Computed values

Calculations on Mg_Ta substitutional defect in amorphous Ta₅₀Si₂₀N₃₀ (mean of the per-site values) with PBEsol on r²SCAN geometries (remark: not checked against measurements; a learned potential made the glass; sites were chosen for an easy hop of the host's atom) yield a binding energy to a neighbouring Ta vacancy (positive if they attract) of 0.39 eV, a barrier to hop into a neighbouring Ta vacancy of 0.41 eV and an activation energy of the vacancy hop relative to Ta's own (barrier difference less binding) of -1.66 eV.
With DFT (r2SCAN), we obtain for Cu_Ta substitutional defect in amorphous Ru₅₀Ta₅₀ (mean of the per-site values) (remark: not checked against measurements; a learned potential made the glass; only 2 sites gave a value; sites were chosen for an easy hop of the host's atom) a binding energy to a neighbouring Ta vacancy (positive if they attract) of 0.01 eV and a barrier to hop into a neighbouring Ta vacancy of 0.54 eV.
Calculations on W on Ta's site in amorphous Ir45Ta55 (mean over sites) with RPBE on r²SCAN geometries (remark: not checked against measurements; a learned potential made the glass; only 2 sites gave a value; sites were chosen for an easy hop of the host's atom) yield a binding energy to a neighbouring Ta vacancy (positive if they attract) of -0.52 eV and a barrier to hop into a neighbouring Ta vacancy of 0.97 eV.
Calculations on Si_Ta substitutional defect in amorphous Ta₄N (mean of the per-site values) with PBEsol on r²SCAN geometries (remark: not checked against measurements; a learned potential made the glass; sites were chosen for an easy hop of the host's atom) yield a binding energy to a neighbouring Ta vacancy (positive if they attract) of -0.06 eV, a barrier to hop into a neighbouring Ta vacancy of 0.74 eV and an activation energy of the vacancy hop relative to Ta's own (barrier difference less binding) of 0.16 eV.
With PBEsol on r²SCAN geometries, we obtain for Cu_Ta substitutional defect in amorphous Cu₅₀Ta₅₀ (mean of the per-site values) (remark: not checked against measurements; a learned potential made the glass; only 2 sites gave a value; sites were chosen for an easy hop of the host's atom) a binding energy to a neighbouring Ta vacancy (positive if they attract) of -0.27 eV and a barrier to hop into a neighbouring Ta vacancy of 0.39 eV.
With DFT (r2SCAN), we obtain for P_Ta substitutional defect in amorphous Ta₂N (mean of the per-site values) (remark: not checked against measurements; a learned potential made the glass; some hops differ from the host atom's; only 1 site gave a value; sites were chosen for an easy hop of the host's atom) a binding energy to a neighbouring Ta vacancy (positive if they attract) of 0.63 eV and an activation energy of the vacancy hop relative to Ta's own (barrier difference less binding) of -0.92 eV.
With DFT (r2SCAN), we obtain for Sn_Ta substitutional defect in amorphous Ta₂N (mean of the per-site values) (remark: not checked against measurements; a learned potential made the glass; only 1 site gave a value; sites were chosen for an easy hop of the host's atom) a binding energy to a neighbouring Ta vacancy (positive if they attract) of 0.96 eV, a barrier to hop into a neighbouring Ta vacancy of 0.39 eV and an activation energy of the vacancy hop relative to Ta's own (barrier difference less binding) of -1.29 eV.
With RPBE on r²SCAN geometries, we obtain for Li_Ta substitutional defect in amorphous Ta₄N₅ (mean of the per-site values) (remark: not checked against measurements; a learned potential made the glass; only 2 sites gave a value; sites were chosen for an easy hop of the host's atom) a binding energy to a neighbouring Ta vacancy (positive if they attract) of -0.53 eV.
Calculations on Na_Ta substitutional defect in amorphous Ta₅₀N₃₂O₁₈ (mean of the per-site values) with RPBE on r²SCAN geometries (remark: not checked against measurements; a learned potential made the glass; some hops don't start from their lowest state; sites were chosen for an easy hop of the host's atom) yield a binding energy to a neighbouring Ta vacancy (positive if they attract) of 0.27 eV.
Calculations on Al on Ta's site in amorphous Ni50Ta50 (mean over sites) with PBEsol on r²SCAN geometries (remark: not checked against measurements; a learned potential made the glass; only 2 sites gave a value; sites were chosen for an easy hop of the host's atom) yield a binding energy to a neighbouring Ta vacancy (positive if they attract) of 0.02 eV and a barrier to hop into a neighbouring Ta vacancy of 0.27 eV.
With PBEsol on r²SCAN geometries, we obtain for Al on Ta's site in amorphous Ta40W35Si25 (mean over sites) (remark: not checked against measurements; a learned potential made the glass; only 2 sites gave a value; sites were chosen for an easy hop of the host's atom) a binding energy to a neighbouring Ta vacancy (positive if they attract) of 0.07 eV, a barrier to hop into a neighbouring Ta vacancy of 0.08 eV and an activation energy of the vacancy hop relative to Ta's own (barrier difference less binding) of -0.86 eV.
With DFT (r2SCAN), we obtain for Al_Ta substitutional defect in amorphous Ir₄₅Ta₅₅ (mean of the per-site values) (remark: not checked against measurements; a learned potential made the glass; only 2 sites gave a value; sites were chosen for an easy hop of the host's atom) a binding energy to a neighbouring Ta vacancy (positive if they attract) of -0.29 eV and a barrier to hop into a neighbouring Ta vacancy of 0.27 eV.